| formula | space group | system | method | ΔH_f [eV/atom] | measured |
|---|---|---|---|---|---|
| CuKSe₄Y₂ | Cmcm | - | GGA-PBE | -1.5 | - |
| rhenium oxytrichloride (ReOCl₃) | C2/m | - | r²SCAN | -1.1 | - |
| LaNi4Sn2 | I4/mcm | - | r²SCAN | -0.4 | - |
| C₂GaNb₂Ti | P6₃/mmc | - | r²SCAN | -0.8 | - |
| Cr₃Hf₂O₁₂Ta₂ | C2/m | - | GGA-PBE | -2.5 | - |
| Ag₂O₁₃Re₄ | I4/mmm | - | r²SCAN | -1.4 | - |
| LiMgPdSn-type CoCrFeGa | - | - | r²SCAN | 0.0 | - |
| β-bismuth monoiodide | - | - | r2SCAN+rVV10 | -0.3 | formation enthalpy = -13.33 kcal/mol (298 K) |
| FeNiO₂ | C2/m | - | r2SCAN+U+rVV10 | -1.3 | - |
| KLiMg2Bi2 | P-3m1 | - | r²SCAN | -0.5 | - |
| manganese metagermanate ilmenite | - | - | r2SCAN+rVV10 | -2.0 | - |
| Al₂MgSe₄ | R-3m | - | r²SCAN | -1.1 | - |
| YCu5S4 | C2/m | no spin | GGA-PBE | -0.6 | - |
| thallium carbodiimide (Tl₂CN₂) | C2/m | - | r2SCAN+rVV10 | 0.1 | - |
| AlB2-type zirconium diboride | P6/mmm | - | GGA-PBE | -1.0 | formation enthalpy = -322.6 kJ/mol (single crystal, 298.15 K, recommended value) |
| CaNi4In | F-43m | - | r²SCAN | -0.2 | - |